Simulation summary

Formula & System & Theory & Remark & Result \\
\hline
(001) surface of hydroxylated monoclinic ZrO2, 7.5 bridging OH groups per nm², following adsorption of 5.6 HF per nm² & 1.07 nm² surface cell & r2SCAN+rVV10 & a lower structure may exist; a rebuilt layer, which a real surface needn't reach & mean Bader charge before the modification (surface Zr bonded to 1 F of the added atoms) 2.66 e; mean Bader charge after the modification (surface Zr bonded to 1 F of the added atoms) 2.73 e; mean length of the intact back bonds to O before the modification (surface Zr bonded to 1 F of the added atoms) 2.146 Å; mean length of the intact back bonds to O after the modification (surface Zr bonded to 1 F of the added atoms) 2.176 Å \\
Si(111)-(2×2) adatom/rest-atom model + 3.9 HF/nm² (adsorbed on the bare surface) & 1.53 nm² surface cell & r2SCAN+rVV10 & a rebuilt layer, which a real surface needn't reach & mean Bader charge before the modification (surface Si bonded to 1 H of the added atoms) 0.11 e; mean Bader charge after the modification (surface Si bonded to 1 H of the added atoms) 0.72 e; mean length of the intact back bonds to Si before the modification (surface Si bonded to 1 H of the added atoms) 2.376 Å; mean length of the intact back bonds to Si after the modification (surface Si bonded to 1 H of the added atoms) 2.353 Å \\
clean Rh(111) surface after uptake of 24.1 O atoms/nm² & 0.75 nm² surface cell & r2SCAN+rVV10 & a rebuilt layer, which a real surface needn't reach; r2SCAN+rVV10's magnetism here may be an artefact & mean Bader charge before the modification (surface Rh bonded to 4 O of the added atoms) -0.05 e; mean Bader charge after the modification (surface Rh bonded to 4 O of the added atoms) 1.03 e; mean length of the intact back bonds to Rh before the modification (surface Rh bonded to 4 O of the added atoms) 2.671 Å; mean length of the intact back bonds to Rh after the modification (surface Rh bonded to 4 O of the added atoms) 2.871 Å \\
fluorinated (111) surface of bixbyite Y2O3 with 3.1 bridging F atoms per nm², following adsorption of 2.1 HF per nm² & 1.94 nm² surface cell & r2SCAN+rVV10 & - & mean Bader charge before the modification (surface O bonded to 1 H of the added atoms) -1.45 e; mean Bader charge after the modification (surface O bonded to 1 H of the added atoms) -1.35 e; mean length of the intact back bonds to Y before the modification (surface O bonded to 1 H of the added atoms) 2.206 Å; mean length of the intact back bonds to Y after the modification (surface O bonded to 1 H of the added atoms) 2.482 Å \\
initially bare tetragonal SrTiO3(001), SrO-ended, after replacing 2.5 O per nm² by 2 F each & 1.21 nm² cell & r2SCAN+rVV10 & - & mean Bader charge before the modification (surface Ti bonded to 1 F of the added atoms) 2.32 e; mean Bader charge after the modification (surface Ti bonded to 1 F of the added atoms) 2.32 e; mean length of the intact back bonds to O before the modification (surface Ti bonded to 1 F of the added atoms) 1.957 Å; mean length of the intact back bonds to O after the modification (surface Ti bonded to 1 F of the added atoms) 1.922 Å \\
clean Au(111) surface after uptake of 27.5 O atoms/nm² & 0.87 nm² surface cell & r2SCAN+rVV10 & a rebuilt layer, which a real surface needn't reach & mean Bader charge before the modification (lifted surface Au bonded to 4 O of the added atoms) 0.00 e; mean Bader charge after the modification (lifted surface Au bonded to 4 O of the added atoms) 1.08 e; mean length of the intact back bonds to Au before the modification (lifted surface Au bonded to 4 O of the added atoms) 2.904 Å; mean length of the intact back bonds to Au after the modification (lifted surface Au bonded to 4 O of the added atoms) 3.188 Å \\
ZrN (100) surface, bare before adsorption, with 4.8 × 10¹⁴ Cl atoms/cm² adsorbed & 0.84 nm² surface cell & r2SCAN+rVV10 & - & mean Bader charge before the modification (surface Zr bonded to 1 Cl of the added atoms) 1.99 e; mean Bader charge after the modification (surface Zr bonded to 1 Cl of the added atoms) 2.24 e; mean length of the intact back bonds to N before the modification (surface Zr bonded to 1 Cl of the added atoms) 2.268 Å; mean length of the intact back bonds to N after the modification (surface Zr bonded to 1 Cl of the added atoms) 2.314 Å \\
β-Si3N4(0001) surface with OH and NH densities of 6.0 and 6.0 per nm², after 2.7 HF per nm² were adsorbed & 1.50 nm² surface cell & r2SCAN+rVV10 & a rebuilt layer, which a real surface needn't reach; the starting surface has a lower form & mean Bader charge before the modification (surface N bonded to 1 H of the added atoms) -2.40 e; mean Bader charge after the modification (surface N bonded to 1 H of the added atoms) -1.98 e; mean length of the intact back bonds to Si before the modification (surface N bonded to 1 H of the added atoms) 1.716 Å; mean length of the intact back bonds to Si after the modification (surface N bonded to 1 H of the added atoms) 1.718 Å \\
clean Al(100) surface after uptake of 18.9 S atoms/nm² & 1.27 nm² surface cell & r2SCAN+rVV10 & a rebuilt layer, which a real surface needn't reach & mean Bader charge before the modification (lifted surface Al bonded to 4 S of the added atoms) 0.00 e; mean Bader charge after the modification (lifted surface Al bonded to 4 S of the added atoms) 2.37 e; mean length of the intact back bonds to Al before the modification (lifted surface Al bonded to 4 S of the added atoms) 2.820 Å; mean length of the intact back bonds to Al after the modification (lifted surface Al bonded to 4 S of the added atoms) 3.239 Å \\
3.7 I/nm² adsorbed on the initially bare 4H-SiC (11-20) surface & 1.07 nm² surface cell & r2SCAN+rVV10 & - & mean Bader charge before the modification (surface C bonded to 1 I of the added atoms) -2.78 e; mean Bader charge after the modification (surface C bonded to 1 I of the added atoms) -2.18 e; mean length of the intact back bonds to Si before the modification (surface C bonded to 1 I of the added atoms) 1.799 Å; mean length of the intact back bonds to Si after the modification (surface C bonded to 1 I of the added atoms) 1.898 Å \\
initially bare GaAs(110), after adsorbing 26.6 O per nm² & 1.35 nm² cell & r2SCAN+rVV10 & a rebuilt layer, which a real surface needn't reach & mean Bader charge before the modification (lifted surface Ga bonded to 4 O of the added atoms) 0.70 e; mean Bader charge after the modification (lifted surface Ga bonded to 4 O of the added atoms) 1.97 e \\
GaN(10-10) with each uppermost Ga singly capped by F and each uppermost N by H, at 6.1 adsorbed HF per nm² & 0.99 nm² surface cell & r2SCAN+rVV10 & a rebuilt layer, which a real surface needn't reach & mean Bader charge before the modification (surface N bonded to 1 H of the added atoms) -1.61 e; mean Bader charge after the modification (surface N bonded to 1 H of the added atoms) -1.45 e; mean length of the intact back bonds to Ga before the modification (surface N bonded to 1 H of the added atoms) 1.936 Å; mean length of the intact back bonds to Ga after the modification (surface N bonded to 1 H of the added atoms) 1.952 Å \\
initially bare rutile SnO2(110), after replacing 1.6 O per nm² by 2 Br each & 1.29 nm² cell & r2SCAN+rVV10 & sensitive to the slab's thickness & mean Bader charge before the modification (surface Sn bonded to 1 Br of the added atoms) 2.55 e; mean Bader charge after the modification (surface Sn bonded to 1 Br of the added atoms) 2.47 e; mean length of the intact back bonds to O before the modification (surface Sn bonded to 1 Br of the added atoms) 2.081 Å; mean length of the intact back bonds to O after the modification (surface Sn bonded to 1 Br of the added atoms) 2.074 Å \\
initially bare Si0.5Ge0.5(100), with buckled dimers (p(2×2)), after adsorbing 13.1 Br per nm² & 1.23 nm² cell & r2SCAN+rVV10 & a rebuilt layer, which a real surface needn't reach; one random arrangement of the alloy & mean Bader charge before the modification (surface Ge bonded to 1 Br of the added atoms) 0.06 e; mean length of the intact back bonds to Ge, Si before the modification (surface Ge bonded to 1 Br of the added atoms) 2.510 Å; mean length of the intact back bonds to Ge, Si after the modification (surface Ge bonded to 1 Br of the added atoms) 2.504 Å \\
hydroxylated MgO(111) with 13.1 bridging OH/nm², plus 4.4 adsorbed HCl/nm² & 0.92 nm² surface cell & r2SCAN+rVV10 & a rebuilt layer, which a real surface needn't reach & mean Bader charge before the modification (lifted surface O bonded to 1 H of the added atoms) -1.43 e; mean Bader charge after the modification (lifted surface O bonded to 1 H of the added atoms) -1.22 e \\
clean Ag(100) surface after uptake of 18.1 O atoms/nm² & 1.33 nm² surface cell & r2SCAN+rVV10 & a rebuilt layer, which a real surface needn't reach; the slab may be too thin & mean Bader charge before the modification (surface Ag bonded to 2 O of the added atoms) 0.01 e; mean Bader charge after the modification (surface Ag bonded to 2 O of the added atoms) 0.46 e; mean length of the intact back bonds to Ag before the modification (surface Ag bonded to 2 O of the added atoms) 2.880 Å; mean length of the intact back bonds to Ag after the modification (surface Ag bonded to 2 O of the added atoms) 3.110 Å \\